Computed values

Compound & Space group & Theory & Remark & Energy of formation [eV per atom] \\
\hline
Zr$_{2}$VN$_{3}$ & Amm2 & PBEsol & - & -1.35 \\
BeZn$_{2}$Se$_{2}$Te & P3m1 & LAK & - & -0.75 \\
La$_{3}$YTe$_{4}$F$_{4}$ & P2/m & LDA & doubtful: it includes the strain energy of another functional's geometry & -2.63 \\
Mo$_{5}$CuAl$_{2}$ & P-4m2 & SevenNet-0 (machine-learned potential) & - & -0.12 \\
SrSn$_{4}$Se$_{2}$S$_{3}$ & Imm2 & vdW-DF2 & - & -0.90 \\
RhCu$_{8}$ & I4/mmm & PBEsol & - & 0.02 \\
Nb$_{5}$Ru & P4/mmm & r2SCAN & - & -0.16 \\
ZnInGaGeN$_{4}$ & Pm & HSE06 & - & -0.15 \\